Computed values

formula; symmetry; system; theory; result
SrNi2GeSi; I4mm; -; GGA-PBEsol; square-wire resistivity ρ (w = 8 nm, T = 300 K) 34.1 μΩ cm
Y5IrTe4; R-3m; -; r2SCAN+rVV10; formation energy from the elements -1.41 eV/atom
YCu5Sn; Pnma; -; r²SCAN; average volume per atom 15.2 Å³ per atom
KBa3F6; P-3m1; non-spin-polarized; rev-vdW-DF2; "ρ 3.68 g/cc; DOS at E_F 0.075 per eV per atom"
LiBeN; P21/c; -; r²SCAN; "ε_inf 4.11; lowest optical phonon frequency 284 cm^-1; maximum phonon frequency ω_max at Γ (with NAC) 1148 cm^-1; polar coupling factor 1/ε(∞) − 1/ε(0) 0.130"
Y2GeCl2; P-3m1; -; HSE; calculated smallest direct gap 0.98 eV
RhP3; R-3c; -; r²SCAN; formation energy from the elements -0.05 eV/atom
RaSi; Cmcm; -; phonons alone in PBEsol, at 300 K; electron λ_mfp(300 K) 8.9 nm
Mg7TaO5N3; P4mm; -; r2SCAN+rVV10; "ρ 5.09 g/cc; formation energy ΔE_cp relative to the most competing phases 32 meV atom⁻¹; cohesive energy (E_coh) 5.48 eV/atom"
KWO2N; Pmc21; -; the Bethe-Salpeter equation (on r2SCAN's bands); "energy of the lowest singlet exciton relative to the lowest triplet 43.0 meV; lowest singlet exciton binding energy from the Bethe–Salpeter equation 0.307 eV; splitting between the lowest singlet and the first non-dark singlet 307 meV"
PtPb3Bi; P42/mnm; -; r2SCAN+rVV10; average volume per atom 27.0 Å³ per atom
RaBaNi2O6; P63/mmc; -; r2SCAN+U; "largest local moment 0.67 μB; saturation magnetic polarisation J_s 0.00 T; magnitude of the spin polarisation P at the Fermi energy 89 %; lowest energy among non-FM spin configurations, referenced to FM 21 meV per magnetic atom"
PrPt6B2; P6/mmm; -; r2SCAN+rVV10; "ρ 14.82 g/cc; formation energy ΔE_cp relative to the most competing phases -53 meV atom⁻¹; DOS at E_F 0.31 per eV per atom"
Mo2ReB2; P4/mbm; -; r²SCAN; "ρ 11.87 g/cc; cohesive energy (E_coh) 6.59 eV/atom; DOS at E_F 0.571 per eV per atom"
Li21Nb3Rh2Te4; P4/nmm; -; r²SCAN; net spin moment 0.00 μ_B/atom
InBi; P4/nmm; -; vdW-DF3-opt2; formation energy from the elements 0.00 eV/atom